Computed values

Q: What does RPBE ΔSCF on r²SCAN+rVV10 geometries give for an O atom (bonded to H and S) of intact adsorbed MeSO3H on bare Ru(0001) (coverage 0.99 per nm²) (remark: not checked against measurements; at best metastable, as a reacted form is lower)?
A: The core-level O 1s binding-energy shift (relative to O bonded to H and S in gaseous MeSO3H, after adding the adsorbate-free surface's work function) is -1.76 eV.

Q: What does PBEsol ΔSCF on HSE06 geometries give for an O atom (bonded to 3 Hf at 2.10 to 2.14 Å; 5.7 Å into the amorphous HfO2 from the interface) in a stack of amorphous HfO2 on amorphous InGaZnO4 (remark: atoms' shifts narrowly missed their lab check; one small model of the interface; the band offset between the layers probably has the wrong sign)?
A: The core-level O 1s binding-energy shift (relative to the mean line inside the amorphous InGaZnO4) is -0.63 eV, the initial-state part of the O 1s shift (relative to the mean line inside the amorphous InGaZnO4) is -0.78 eV and the final-state (screening) part of the O 1s shift (relative to the mean line inside the amorphous InGaZnO4) is 0.15 eV.